Simulation summary

crystal & symmetry & system & theory & remark & bulk elastic modulus [GPa] \\
\hline
rhombohedral HgCdSSe & R3m, no. 160 & - & Stillinger-Weber (force field) & - & 57 \\
cubic PbCNi$_{3}$ & Pm$\bar{3}$m, no. 221 & same cell size and shape as MgCNi$_{3}$ & LDA & - & 316 \\
tetragonal ZrHfGe$_{2}$O$_{8}$ & I$\bar{4}$, no. 82 & - & MACE-MPA-0+D3(BJ) (machine-learned potential) & - & 220 \\
orthorhombic Pb$_{2}$ScZr & Pmmm, no. 47 & - & PET-OMat-S (machine-learned potential) & - & 65 \\
monoclinic ordered MoSe$_{0.25}$S$_{1.75}$ & Cm, no. 8 & - & MACE-MPA-0+D3(BJ) (machine-learned potential) & - & 82 \\
cubic titanium orthosilicate & F$\bar{4}$3m, no. 216 & - & LDA & - & 121 \\
SiSn & F-43m & - & r2SCAN & - & 64 \\
ScInGa2O6 & P-3m1 & - & PBE & - & 173 \\
Na3Fe3PdO8 & R-3m & - & PET-OMat-S (machine-learned potential) & not the ground state & 93 \\
orthorhombic In$_{8}$NiAu & C222, no. 21 & - & MACE-MPA-0 (machine-learned potential) & - & 42 \\
trigonal Al$_{2}$Ta$_{3}$Ti$_{3}$C$_{4}$ & P$\bar{3}$m1, no. 164 & - & MACE-MPA-0 (machine-learned potential) & - & 194 \\
VPtSi & F-43m & - & PET-OMat-S (machine-learned potential) & - & 168 \\
rhombohedral AlFeO$_{3}$ & R32, no. 155 & - & PET-OMat-S (machine-learned potential) & - & 209 \\
trigonal CdZn$_{2}$Mg$_{3}$Se$_{6}$ & P31m, no. 157 & - & MACE-MPA-0 (machine-learned potential) & - & 47 \\
tetragonal Al$_{2}$GaYN$_{4}$ & P$\bar{4}$2m, no. 111 & - & PET-OMAD-S+D3(BJ) (machine-learned potential) & - & 169 \\
orthorhombic ordered TiGa$_{0.75}$Al$_{0.25}$ & Pmmm, no. 47 & - & MACE-MPA-0 (machine-learned potential) & - & 123 \\